First-principles data

crystal & system & functional & remark & initial-state O 1s core-level binding energy shift relative to the O average in the defect-free film [eV] & ΔE_B(O 1s, initial state) with respect to the same site in the defect-free cell [eV] \\
\hline
low-density non-crystalline InGaZnO₄ (mass density 5.53 g/cm³) & O atom (bonded to 2 In and 2 Zn; 2.95 Å from the defect) at interstitial H (charge -1; as H on metal; nearest metals In at 1.9 Å, In at 2.0 Å, In at 3.6 Å, In at 3.7 Å and In at 3.7 Å) & DFT-r2SCAN & not checked against measurements; a learned potential made the glass; usually not the lowest form at this charge; without the cell's charged background, about 0.2 eV higher per unit of positive charge; with the core hole its sign may differ & -0.32 & -0.14 \\